DFT results

## tetragonal NiPtTiZn (I4̄m2), -2.25% uniaxial strain along [100]
vdW-DF-cx results
remark: doubtful: the average over energy may be far from the value at the Fermi level itself, and can even change the other way
near-Fermi-level density of states (DOS, window half-width ≈ 0.2 eV): 0.606 states/eV per atom

## trigonal NbSSe₃W (P3m1), -1.6% biaxial strain in the (0001) plane
HSEsol results
near-Fermi-level density of states (DOS, window half-width ≈ 0.2 eV): 0.398 states/eV per atom

## rhombohedral CNTiZr (R3m), on the lattice of HfZrCN
PBEsol+SOC results
near-Fermi-level density of states (DOS, window half-width ≈ 0.2 eV): 0.357 states/eV per atom
mean Fermi speed: 5.806 10⁵ m/s

## orthorhombic Mo₃TaTi₂ (Cmmm)
HISS results
near-Fermi-level density of states (DOS, window half-width ≈ 0.2 eV): 1.117 states/eV per atom

## tetragonal Mo₅Nb₂Ta (I4/mmm), -1.5% biaxial strain in the (001) plane, other dimensions held
HSE12+SOC results
near-Fermi-level density of states (DOS, window half-width ≈ 0.2 eV): 0.405 states/eV per atom
E(ε) − E(0): 14.37 meV atom⁻¹
average in-plane stress (σxx + σyy)/2 (tensile > 0): -9.921 GPa

## orthorhombic Ca₂Sb₂Sn (Immm)
WC results
near-Fermi-level density of states (DOS, window half-width ≈ 0.2 eV): 0.371 states/eV per atom

## tetragonal Al₃Cu₄W (I4/mmm)
PBEsol+SOC results
near-Fermi-level density of states (DOS, window half-width ≈ 0.2 eV): 0.319 states/eV per atom

## In4GeS3 (I4/mmm), +1% uniaxial strain along [100]
LDA results
near-Fermi-level density of states (DOS, window half-width ≈ 0.2 eV): 0.256 states/eV per atom

## hexagonal CHfInTa (P6̄m2)
PBEsol results
near-Fermi-level density of states (DOS, window half-width ≈ 0.2 eV): 0.302 states/eV per atom
Hill-averaged shear modulus GH: 104.4 GPa
polycrystalline Young's modulus (Hill): 259.4 GPa
stiffness matrix element C11: 311.6 GPa
stiffness matrix element C12: 100.2 GPa
stiffness matrix element C13: 103.2 GPa

## cubic MgTl (Pm3̄m), on the lattice of LiTl
r2SCAN results
near-Fermi-level density of states (DOS, window half-width ≈ 0.2 eV): 0.284 states/eV per atom
mean Fermi speed: 18.02 10⁵ m/s

## orthorhombic B₄Co₂LaRu₂Y (C222), +1.5% uniaxial strain along [100]
LDA results
near-Fermi-level density of states (DOS, window half-width ≈ 0.2 eV): 0.261 states/eV per atom

## tetragonal CuMg₂Sn (P4/mmm)
r2SCAN+SOC results
remark: doubtful
near-Fermi-level density of states (DOS, window half-width ≈ 0.2 eV): 0.310 states/eV per atom
mean Fermi speed: 10.52 10⁵ m/s